| compound | case | method | result |
|---|---|---|---|
| HfF₄ + HCl → HfClF₃ + HF protolysis transition state in the gas phase | singlet path | ωB97X-D3(BJ) | length of the breaking Hf–F bond 2.11 Å; MBO(Hf–F) for the breaking bond 0.54; length of the breaking H–Cl bond 1.51 Å; MBO(H–Cl) for the breaking bond 0.55; forming Hf–Cl bond length 2.63 Å; Mayer bond order (MBO) of the Hf–Cl bond being formed 0.51 |
| gas-phase reaction HfCl4 + SiF(OSiH3)3 → HfCl3F + SiCl(OSiH3)3 | second reactant: a molecular model of a fluoride; surface modeled: silica | ωB97X-D3(BJ) | length of the newly formed Hf–F bond in the first product 1.89 Å; Mayer bond index for the Hf-F bond formed in the first product 1.05; partial atomic charge (Hirshfeld) on Hf in product 1 0.76 e; interatomic distance R(Si-Cl) of the newly created bond in the second product 2.06 Å; Mayer bond order between the newly bonded Si and Cl atoms in the second product 1.12; Si Hirshfeld charge (reaction site, product 2) 0.57 e |
| gaseous HfF | name: hafnium monofluoride | ωB97X-D3(BJ) | distance between Hf and F 1.874 Å |